Q: What does r2SCAN with spin–orbit coupling give for electrons in Ba3Y(BO3)3 (R-3)?
A: The S at carrier concentration 1e+18 cm⁻³ and T = 900 K is -752 μV K⁻¹, the S at carrier concentration 1e+19 cm⁻³ and T = 900 K is -554 μV K⁻¹, the S at carrier concentration 1e+20 cm⁻³ and T = 900 K is -356 μV K⁻¹ and the S at carrier concentration 1e+21 cm⁻³ and T = 900 K is -163 μV K⁻¹.

Q: What does HSE06 with spin–orbit coupling give for holes in Ba$_2$P$_7$Br (P2$_1$/m)?
A: The S at carrier concentration 1e+18 cm⁻³ and T = 900 K is 684 μV K⁻¹, the S at carrier concentration 1e+19 cm⁻³ and T = 900 K is 486 μV K⁻¹, the S at carrier concentration 1e+20 cm⁻³ and T = 900 K is 290 μV K⁻¹ and the S at carrier concentration 1e+21 cm⁻³ and T = 900 K is 103 μV K⁻¹.

Q: What does r2SCAN with spin–orbit coupling give for electrons in Pb2O(SO4) (C2/m)?
A: The S at carrier concentration 1e+18 cm⁻³ and T = 900 K is -610 μV K⁻¹, the S at carrier concentration 1e+19 cm⁻³ and T = 900 K is -412 μV K⁻¹, the S at carrier concentration 1e+20 cm⁻³ and T = 900 K is -222 μV K⁻¹ and the S at carrier concentration 1e+21 cm⁻³ and T = 900 K is -73 μV K⁻¹.

Task: estimate the r2SCAN with spin–orbit coupling result for n-type conduction in Cu$_2$BeGeTe$_4$ (I$\bar{4}$) (remark: The undoped crystal's own electrons and holes change the coefficient by 10 μV/K or more up to 10¹⁹ per cm³ at 300 K, up to 10¹⁹ at 600 K and up to 10²⁰ at 900 K, and the second set's often at heavier doping and lower temperature too. Those values hang on the gap, and on giving electrons and holes the same relaxation time. r2SCAN usually makes a gap too narrow. HSE06 gives these bands a gap of 0.52 eV).
Answer: S at carrier concentration 1e+18 cm⁻³ and T = 900 K -13 μV K⁻¹, S at carrier concentration 1e+19 cm⁻³ and T = 900 K -33 μV K⁻¹, S at carrier concentration 1e+20 cm⁻³ and T = 900 K -134 μV K⁻¹ and S at carrier concentration 1e+21 cm⁻³ and T = 900 K -84 μV K⁻¹

Q: What does HSE06 with spin–orbit coupling give for n-type conduction in SrCu$_2$O$_4$ (I4$_1$/a)?
A: The S at carrier concentration 1e+18 cm⁻³ and T = 900 K is -776 μV K⁻¹, the S at carrier concentration 1e+19 cm⁻³ and T = 900 K is -578 μV K⁻¹, the S at carrier concentration 1e+20 cm⁻³ and T = 900 K is -380 μV K⁻¹ and the S at carrier concentration 1e+21 cm⁻³ and T = 900 K is -188 μV K⁻¹.

Q: What does HSE06 with spin–orbit coupling give for holes in Hf$_2$Ni$_2$GaSb (I$\bar{4}$2d)?
A: The S at carrier concentration 1e+18 cm⁻³ and T = 900 K is -106 μV K⁻¹, the S at carrier concentration 1e+19 cm⁻³ and T = 900 K is 134 μV K⁻¹, the S at carrier concentration 1e+20 cm⁻³ and T = 900 K is 323 μV K⁻¹ and the S at carrier concentration 1e+21 cm⁻³ and T = 900 K is 149 μV K⁻¹.

Q: What does r2SCAN with spin–orbit coupling give for holes in SrTiSi$_2$O$_7$ (Cmcm)?
A: The S at carrier concentration 1e+18 cm⁻³ and T = 900 K is 752 μV K⁻¹, the S at carrier concentration 1e+19 cm⁻³ and T = 900 K is 553 μV K⁻¹, the S at carrier concentration 1e+20 cm⁻³ and T = 900 K is 355 μV K⁻¹ and the S at carrier concentration 1e+21 cm⁻³ and T = 900 K is 158 μV K⁻¹.

Q: What does HSE06 with spin–orbit coupling give for n-type conduction in Zr$_3$SnO$_8$ (P$\bar{4}$3m)?
A: The S at carrier concentration 1e+18 cm⁻³ and T = 900 K is -836 μV K⁻¹, the S at carrier concentration 1e+19 cm⁻³ and T = 900 K is -638 μV K⁻¹, the S at carrier concentration 1e+20 cm⁻³ and T = 900 K is -440 μV K⁻¹ and the S at carrier concentration 1e+21 cm⁻³ and T = 900 K is -249 μV K⁻¹.

Q: What does r2SCAN with spin–orbit coupling give for electrons in Ba2BiO4 (P1) (remark: The undoped crystal's own electrons and holes change the coefficient by 10 μV/K or more up to 10¹⁸ per cm³ at 300 K, up to 10¹⁹ at 600 K and up to 10²⁰ at 900 K, and the second set's often at heavier doping and lower temperature too. Those values hang on the gap, and on giving electrons and holes the same relaxation time. r2SCAN usually makes a gap too narrow. HSE06 gives these bands a gap of 0.59 eV)?
A: The S at carrier concentration 1e+18 cm⁻³ and T = 900 K is -99 μV K⁻¹, the S at carrier concentration 1e+19 cm⁻³ and T = 900 K is -117 μV K⁻¹, the S at carrier concentration 1e+20 cm⁻³ and T = 900 K is -194 μV K⁻¹ and the S at carrier concentration 1e+21 cm⁻³ and T = 900 K is -76 μV K⁻¹.

Task: estimate the r2SCAN with spin–orbit coupling result for holes in BaZrO$_3$ (Imma).
Answer: S at carrier concentration 1e+18 cm⁻³ and T = 900 K 855 μV K⁻¹, S at carrier concentration 1e+19 cm⁻³ and T = 900 K 656 μV K⁻¹, S at carrier concentration 1e+20 cm⁻³ and T = 900 K 458 μV K⁻¹ and S at carrier concentration 1e+21 cm⁻³ and T = 900 K 260 μV K⁻¹

Task: estimate the r2SCAN with spin–orbit coupling result for n-type conduction in Na$_2$PtH$_4$ (I4/mmm).
Answer: S at carrier concentration 1e+18 cm⁻³ and T = 900 K -566 μV K⁻¹, S at carrier concentration 1e+19 cm⁻³ and T = 900 K -369 μV K⁻¹ and S at carrier concentration 1e+20 cm⁻³ and T = 900 K -183 μV K⁻¹

Q: What does r2SCAN with spin–orbit coupling give for holes in antiperovskite Ba$_3$SnO (remark: The undoped crystal's own electrons and holes change the coefficient by 10 μV/K or more up to 10¹⁹ per cm³ at 300 K, up to 10²⁰ at 600 K and up to 10²⁰ at 900 K, and the second set's often at heavier doping and lower temperature too. Those values hang on the overlap, and on giving electrons and holes the same relaxation time. r2SCAN can close a real gap. HSE06 gives these bands a gap of 0.04 eV)?
A: The S at carrier concentration 1e+18 cm⁻³ and T = 900 K is 39 μV K⁻¹, the S at carrier concentration 1e+19 cm⁻³ and T = 900 K is 49 μV K⁻¹, the S at carrier concentration 1e+20 cm⁻³ and T = 900 K is 111 μV K⁻¹ and the S at carrier concentration 1e+21 cm⁻³ and T = 900 K is 109 μV K⁻¹.

Task: estimate the HSE06 with spin–orbit coupling result for n-type conduction in kesterite Ag$_2$ZnSnTe$_4$.
Answer: S at carrier concentration 1e+18 cm⁻³ and T = 900 K -424 μV K⁻¹, S at carrier concentration 1e+19 cm⁻³ and T = 900 K -321 μV K⁻¹, S at carrier concentration 1e+20 cm⁻³ and T = 900 K -171 μV K⁻¹ and S at carrier concentration 1e+21 cm⁻³ and T = 900 K -69 μV K⁻¹

Q: What does HSE06 with spin–orbit coupling give for holes in RbTl(SO4)2 (R32)?
A: The S at carrier concentration 1e+18 cm⁻³ and T = 900 K is 830 μV K⁻¹, the S at carrier concentration 1e+19 cm⁻³ and T = 900 K is 632 μV K⁻¹, the S at carrier concentration 1e+20 cm⁻³ and T = 900 K is 434 μV K⁻¹ and the S at carrier concentration 1e+21 cm⁻³ and T = 900 K is 239 μV K⁻¹.

Task: estimate the HSE06 with spin–orbit coupling result for holes in Bi$_4$SnS$_7$ (P$\bar{3}$m1).
Answer: S at carrier concentration 1e+18 cm⁻³ and T = 900 K -191 μV K⁻¹, S at carrier concentration 1e+19 cm⁻³ and T = 900 K -73 μV K⁻¹, S at carrier concentration 1e+20 cm⁻³ and T = 900 K 322 μV K⁻¹ and S at carrier concentration 1e+21 cm⁻³ and T = 900 K 154 μV K⁻¹

Q: What does r2SCAN with spin–orbit coupling give for n-type conduction in ZnHfN$_2$ (P3m1)?
A: The S at carrier concentration 1e+18 cm⁻³ and T = 900 K is -831 μV K⁻¹, the S at carrier concentration 1e+19 cm⁻³ and T = 900 K is -632 μV K⁻¹, the S at carrier concentration 1e+20 cm⁻³ and T = 900 K is -434 μV K⁻¹ and the S at carrier concentration 1e+21 cm⁻³ and T = 900 K is -236 μV K⁻¹.

Q: What does HSE06 with spin–orbit coupling give for holes in AgPSe$_3$F$_6$ (C2/m)?
A: The S at carrier concentration 1e+18 cm⁻³ and T = 900 K is 781 μV K⁻¹, the S at carrier concentration 1e+19 cm⁻³ and T = 900 K is 583 μV K⁻¹, the S at carrier concentration 1e+20 cm⁻³ and T = 900 K is 385 μV K⁻¹ and the S at carrier concentration 1e+21 cm⁻³ and T = 900 K is 195 μV K⁻¹.

Task: estimate the HSE06 with spin–orbit coupling result for n-type conduction in La$_3$NS$_3$ (Pnma).
Answer: S at carrier concentration 1e+18 cm⁻³ and T = 900 K -567 μV K⁻¹, S at carrier concentration 1e+19 cm⁻³ and T = 900 K -369 μV K⁻¹, S at carrier concentration 1e+20 cm⁻³ and T = 900 K -181 μV K⁻¹ and S at carrier concentration 1e+21 cm⁻³ and T = 900 K -44 μV K⁻¹

Task: estimate the r2SCAN with spin–orbit coupling result for holes in Y$_2$TiSnO$_7$ (Imma).
Answer: S at carrier concentration 1e+18 cm⁻³ and T = 900 K 831 μV K⁻¹, S at carrier concentration 1e+19 cm⁻³ and T = 900 K 633 μV K⁻¹, S at carrier concentration 1e+20 cm⁻³ and T = 900 K 435 μV K⁻¹ and S at carrier concentration 1e+21 cm⁻³ and T = 900 K 244 μV K⁻¹

Q: What does HSE06 with spin–orbit coupling give for n-type conduction in CsH$_2$PO$_2$ (Pnma)?
A: The S at carrier concentration 1e+18 cm⁻³ and T = 900 K is -745 μV K⁻¹, the S at carrier concentration 1e+19 cm⁻³ and T = 900 K is -546 μV K⁻¹, the S at carrier concentration 1e+20 cm⁻³ and T = 900 K is -349 μV K⁻¹ and the S at carrier concentration 1e+21 cm⁻³ and T = 900 K is -159 μV K⁻¹.

Task: estimate the r2SCAN with spin–orbit coupling result for holes in InF (P4/nmm) (remark: The undoped crystal's own electrons and holes change the coefficient by 10 μV/K or more up to 10²¹ per cm³ at 300 K, up to 10²¹ at 600 K and up to 10²¹ at 900 K, and the second set's often at heavier doping and lower temperature too. Those values, of which some even have their sign reversed, hang on the overlap, and on giving electrons and holes the same relaxation time. r2SCAN can close a real gap. HSE06 gives these bands no gap).
Answer: S at carrier concentration 1e+18 cm⁻³ and T = 900 K -21 μV K⁻¹, S at carrier concentration 1e+19 cm⁻³ and T = 900 K -21 μV K⁻¹, S at carrier concentration 1e+20 cm⁻³ and T = 900 K -20 μV K⁻¹ and S at carrier concentration 1e+21 cm⁻³ and T = 900 K -5 μV K⁻¹

Q: What does r2SCAN with spin–orbit coupling give for holes in CaNbVO6 (P-31c)?
A: The S at carrier concentration 1e+18 cm⁻³ and T = 900 K is 856 μV K⁻¹, the S at carrier concentration 1e+19 cm⁻³ and T = 900 K is 658 μV K⁻¹, the S at carrier concentration 1e+20 cm⁻³ and T = 900 K is 460 μV K⁻¹ and the S at carrier concentration 1e+21 cm⁻³ and T = 900 K is 263 μV K⁻¹.

Q: What does r2SCAN with spin–orbit coupling give for holes in Ba$_2$CaWO$_6$ (Fm$\bar{3}$m)?
A: The S at carrier concentration 1e+18 cm⁻³ and T = 900 K is 859 μV K⁻¹, the S at carrier concentration 1e+19 cm⁻³ and T = 900 K is 660 μV K⁻¹, the S at carrier concentration 1e+20 cm⁻³ and T = 900 K is 462 μV K⁻¹ and the S at carrier concentration 1e+21 cm⁻³ and T = 900 K is 263 μV K⁻¹.

Q: What does HSE06 with spin–orbit coupling give for holes in SrSnV2O8 (C2/c)?
A: The S at carrier concentration 1e+18 cm⁻³ and T = 900 K is 818 μV K⁻¹, the S at carrier concentration 1e+19 cm⁻³ and T = 900 K is 620 μV K⁻¹, the S at carrier concentration 1e+20 cm⁻³ and T = 900 K is 422 μV K⁻¹ and the S at carrier concentration 1e+21 cm⁻³ and T = 900 K is 226 μV K⁻¹.

Q: What does r2SCAN with spin–orbit coupling give for holes in BaSnS$_2$ (P2$_1$/c)?
A: The S at carrier concentration 1e+18 cm⁻³ and T = 900 K is 673 μV K⁻¹, the S at carrier concentration 1e+19 cm⁻³ and T = 900 K is 475 μV K⁻¹, the S at carrier concentration 1e+20 cm⁻³ and T = 900 K is 283 μV K⁻¹ and the S at carrier concentration 1e+21 cm⁻³ and T = 900 K is 114 μV K⁻¹.

Task: estimate the HSE06 with spin–orbit coupling result for n-type conduction in BaCu$_2$SnSe$_4$ (Ama2).
Answer: S at carrier concentration 1e+18 cm⁻³ and T = 900 K -592 μV K⁻¹, S at carrier concentration 1e+19 cm⁻³ and T = 900 K -397 μV K⁻¹, S at carrier concentration 1e+20 cm⁻³ and T = 900 K -223 μV K⁻¹ and S at carrier concentration 1e+21 cm⁻³ and T = 900 K -71 μV K⁻¹

Task: estimate the r2SCAN with spin–orbit coupling result for holes in AgInO(SeO4) (C2/c) (remark: The undoped crystal's own electrons and holes change the coefficient by 10 μV/K or more up to 10¹⁹ per cm³ at 900 K, and the second set's often at heavier doping and lower temperature too. Those values, of which some even have their sign reversed, hang on the gap, and on giving electrons and holes the same relaxation time. r2SCAN usually makes a gap too narrow. HSE06 gives these bands a gap of 2.26 eV).
Answer: S at carrier concentration 1e+18 cm⁻³ and T = 900 K -206 μV K⁻¹, S at carrier concentration 1e+19 cm⁻³ and T = 900 K 575 μV K⁻¹, S at carrier concentration 1e+20 cm⁻³ and T = 900 K 409 μV K⁻¹ and S at carrier concentration 1e+21 cm⁻³ and T = 900 K 216 μV K⁻¹

Task: estimate the r2SCAN with spin–orbit coupling result for n-type conduction in malayaite (CaSnSiO$_5$).
Answer: S at carrier concentration 1e+18 cm⁻³ and T = 900 K -532 μV K⁻¹, S at carrier concentration 1e+19 cm⁻³ and T = 900 K -336 μV K⁻¹ and S at carrier concentration 1e+20 cm⁻³ and T = 900 K -154 μV K⁻¹

Q: What does r2SCAN with spin–orbit coupling give for electrons in LaB2C2 (P4/mbm) (remark: The undoped crystal's own electrons and holes change the coefficient by 10 μV/K or more up to 10²¹ per cm³ at 300 K, up to 10²¹ at 600 K and up to 10²¹ at 900 K, and the second set's often at heavier doping and lower temperature too. Those values hang on the overlap, and on giving electrons and holes the same relaxation time. r2SCAN can close a real gap)?
A: The S at carrier concentration 1e+18 cm⁻³ and T = 900 K is -11 μV K⁻¹, the S at carrier concentration 1e+19 cm⁻³ and T = 900 K is -11 μV K⁻¹, the S at carrier concentration 1e+20 cm⁻³ and T = 900 K is -11 μV K⁻¹ and the S at carrier concentration 1e+21 cm⁻³ and T = 900 K is -11 μV K⁻¹.

Task: estimate the HSE06 with spin–orbit coupling result for holes in Ba5TeSe4 (Immm).
Answer: S at carrier concentration 1e+18 cm⁻³ and T = 900 K 685 μV K⁻¹, S at carrier concentration 1e+19 cm⁻³ and T = 900 K 487 μV K⁻¹, S at carrier concentration 1e+20 cm⁻³ and T = 900 K 294 μV K⁻¹ and S at carrier concentration 1e+21 cm⁻³ and T = 900 K 122 μV K⁻¹

Task: estimate the HSE06 with spin–orbit coupling result for n-type conduction in C$_7$H$_5$NO$_5$Sr (P$\bar{1}$) (remark: The electrons are so heavy that they may hop rather than move in bands, which the calculation assumes).
Answer: S at carrier concentration 1e+18 cm⁻³ and T = 900 K -786 μV K⁻¹, S at carrier concentration 1e+19 cm⁻³ and T = 900 K -588 μV K⁻¹, S at carrier concentration 1e+20 cm⁻³ and T = 900 K -389 μV K⁻¹ and S at carrier concentration 1e+21 cm⁻³ and T = 900 K -188 μV K⁻¹

Task: estimate the HSE06 with spin–orbit coupling result for conduction electrons in beta-Na₂ThF₆.
Answer: S at carrier concentration 1e+18 cm⁻³ and T = 900 K -756 μV K⁻¹, S at carrier concentration 1e+19 cm⁻³ and T = 900 K -557 μV K⁻¹, S at carrier concentration 1e+20 cm⁻³ and T = 900 K -360 μV K⁻¹ and S at carrier concentration 1e+21 cm⁻³ and T = 900 K -172 μV K⁻¹